DFT results

Task: estimate the r2SCAN+rVV10 result for a Si atom (bonded to 3 H and N; Si-N 1.74 Å) of intact adsorbed trisilylamine on bare a-InGaZnO4 (adsorbate coverage of 0.86 per nm²) (remark: one small patch, and a learned potential made the glass; at best metastable, as a reacted form is lower).
Answer: minimum Si–H bond length 1.48 Å, length of the longest silicon–hydrogen bond 1.51 Å and z coordinate relative to the highest non-hydrogen atom of the slab without adsorbate 1.2 Å

Task: estimate the r2SCAN+rVV10 on rescaled rev-vdW-DF2 geometries result for subsurface F migration toward the (111) surface of Cu (fluorine at 2.0 atoms/nm², resurfacing from the most favorable site at most 2.15 Å deep to the most favorable surface site) (remark: not checked against measurements).
Answer: zero-point-exclusive overall barrier height 0.01 eV

Task: estimate the r2SCAN ΔSCF on HSE06 geometries result for an Al atom (bonded to 5 O at 1.79 to 1.96 Å; 1.8 Å into the amorphous Al2O3 from the interface) in a stack of Al2O3 on cation-terminated In0.5Ga0.5As(001) (remark: atoms' shifts narrowly missed their lab check; one small model of the interface; the alloy is an ordered stand-in; the frozen core made Al's shifts 12% off in test molecules).
Answer: Al 2p core-level shift with respect to the mean binding energy in the a-Al2O3 interior -0.78 eV

Task: estimate the DD-r2SCAN result for a germanium–oxygen divacancy (V_{Ge}–V_{O}) in rutile germanium(IV) oxide (global-minimum configuration found for each charge state) (remark: not checked against measurements).
Answer: relaxation volume at charge -1, Fermi level at the top of the valence band 5.1 Å³ and relaxation volume in charge state -1 with the Fermi level at the conduction band minimum -3.2 Å³

Q: What does HSE06 on r2SCAN+rVV10 geometries give for R-type (parallel) bilayer InSe with the stacking sequence AbbA BccB (site order bottom to top, uppercase = anion, E_ext = D/ε0 along +z (up), fixed ions) (remark: not checked against measurements)?
A: The clamped-ion out-of-plane polarizability per unit area over ε_0 (derivative of the potential step with respect to the field) is 14.27 Å.

Q: What does rev-vdW-DF2 give for the loss of one H atom from adsorbed CCHCHCHC to the Al/Co-terminated CoAl(110) surface, leaving CCHCHCC* and H* (remark: this method missed its lab check)?
A: The transition-state energy relative to the adsorbed reactant is 1.83 eV.

Q: What does rev-vdW-DF2 give for an adsorbed layer of CH3CH(CH2)CH3 on Al-terminated Al3Ta(110) (1.4 nm² of surface per periodic cell)?
A: The work function Φ at 2.9 nm⁻² is 4.43 eV, the Δq_Bader per adsorbate (mean, negative for electron gain) at 2.9 nm⁻² is -0.71 e, the work function Φ at 3.6 nm⁻² is 4.43 eV, the Δq_Bader per adsorbate (mean, negative for electron gain) at 3.6 nm⁻² is -0.71 e, the work function Φ at 4.3 nm⁻² is 4.46 eV and the Δq_Bader per adsorbate (mean, negative for electron gain) at 4.3 nm⁻² is -0.70 e.

Q: What does r2SCAN+rVV10 give for a free-standing (010) slab of nonpolar orthorhombic (Pbcn) ZrO2 with 4 cation layers (Miller indices referred to a 5.0 × 5.6 × 5.2 Å cell, clean surface) (remark: not checked against measurements; the Pbcn crystal isn't quite a minimum; it may have no barrier to the lower form; only metastable)?
A: The bond length averaged over cation layer 1 as counted from each of the two surfaces is 2.048 Å and the bond length averaged over cation layer 2 as counted from each of the two surfaces is 2.094 Å.